According to r2SCAN, BaAgF<sub>6</sub> in #2 has a distance to the next valence band of its spin of 0.81 eV.
According to r2SCAN, YSc2Rh3 in P4/mmm has a width of hyperbolic range of 0.00 eV and a mean interband ε2 from 800 to 2500 nm of 38.
According to r2SCAN, LaTa<sub>2</sub>O<sub>6</sub> in #12 has a mean Bader basin volume (La) of 19.4 Å³, a mean Bader basin volume (Ta) of 9.7 Å³ and a mean Bader basin volume (O) of 14.9 Å³.
At the r2SCAN level, Zn4Al3 in P-1 shows an elastic constant (C44) of 48.5 GPa, an elastic constant (C55) of 17.9 GPa, an elastic constant (C66) of 15.2 GPa, an elastic constant (C14) of 1.0 GPa, an elastic constant (C15) of 2.2 GPa and an elastic constant (C16) of -2.8 GPa.